DFT results

We ran r2SCAN on HSE06 geometries on Ga on Al's site next to a vacancy of Al in alpha-Al2O3 [R-3c] (charge -2, spin 1/2, about C1 symmetry) and found that its total spin population on the Al atoms is -0.02 electrons, its total spin population on the Ga atoms is 0.00 electrons and its total spin population on the O atoms is 1.02 electrons.

We ran r2SCAN on HSE06 geometries on the V$_\text{N}$–Si$_\text{Al}$ pair in w-AlN (q = -3, S = 1/2, approximate Cs symmetry) and found that its total spin population on the Al atoms is 0.24 electrons, its total spin population on the N atoms is 0.35 electrons and its total spin population on the Si atoms is 0.41 electrons.